Within OFR2, Cd at the Pb position (Cd_Pb) (14-fold site) in Li8Pb3 [No. 12] (1/9 substitution) (remark: doubtful: it includes the strain energy of another functional's geometry) is found to have a substitution energy E_sub of 0.6 eV. Within HSE06, Co at the Si position (Co_Si) in Mg2SiO4 [No. 227] (1/8 substitution) (remark: doubtful: it includes the strain energy of another functional's geometry) is found to have a substitution energy E_sub of 6.7 eV. Within PET-OMat-S (machine-learned potential), Cd at the Ag position (Cd_Ag) in CaAg2Se2 [No. 164] (1/12 substitution) is found to have a substitution energy E_sub of 0.1 eV. N substituting for O (site 3 of 4) in Rb4CuSi2O7 [P-1] (1 in 14) was studied in PBEsol (remark: doubtful), where its substitution energy E_sub equals 5.5 eV. Sn at the Mg position (Sn_Mg) in Mg2WPd9 [No. 123] (1/8 substitution) was studied in r2SCAN+SOC (remark: doubtful: it includes the strain energy of another functional's geometry), where its substitution energy E_sub equals -0.2 eV. Fe at the Rh position (Fe_Rh) (next to 2 Cu, 6 Mg and 6 Rh) in Mg5Rh6Cu [No. 12] (1/12 substitution) was studied in LDA (remark: doubtful: it includes the strain energy of another functional's geometry), where its substitution energy E_sub equals 1.0 eV. W at the Hf position (W_Hf) in Hf2S [No. 164] (1/18 substitution) was studied in r2SCAN+SOC (remark: doubtful: it includes the strain energy of another functional's geometry), where its substitution energy E_sub equals 2.9 eV. Si at the Ga position (Si_Ga) in GaGeO3 [No. 162] (1/6 substitution) was studied in PBEsol, where its substitution energy E_sub equals -0.6 eV. Within LDA, Hg at the Al position (Hg_Al) (site 2 of 2) in GaAl3N4 [No. 115] (1/24 substitution) (remark: doubtful: it includes the strain energy of another functional's geometry) is found to have a substitution energy E_sub of 7.1 eV. Nb at the Ta position (Nb_Ta) in Ta3Zn2N [No. 213] (1/12 substitution) was studied in HSE06 (remark: doubtful: it includes the strain energy of another functional's geometry), where its substitution energy E_sub equals -0.2 eV. In substituting for Si (site 2 of 5) in SnSi5 [Cmc21] (1 in 30) was studied in SevenNet-l3i5 (machine-learned potential), where its substitution energy E_sub equals 0.5 eV. Re at the Bi position (Re_Bi) in rhombohedral Bi2Se3 [No. 166] (1/14 substitution) was studied in rVV10, where its substitution energy E_sub equals 2.5 eV. Sb at the Ta position (Sb_Ta) in A15 Ta3Sn (1/24 substitution) was studied in r²SCAN, where its substitution energy E_sub equals 1.0 eV. Within PBEsol, Ti at the Mo position (Ti_Mo) in A15 Mo3Ge [No. 223] (1/24 substitution) is found to have a substitution energy E_sub of -1.2 eV. Within AM05, Au at the In position (Au_In) in zinc-blende InN (1/27 substitution) (remark: doubtful: it includes the strain energy of another functional's geometry) is found to have a substitution energy E_sub of 4.2 eV. Co at the Ti position (Co_Ti) (7-fold site) in Ti5Te4 [No. 87] (1/15 substitution) was studied in PBEsol, where its substitution energy E_sub equals 1.6 eV.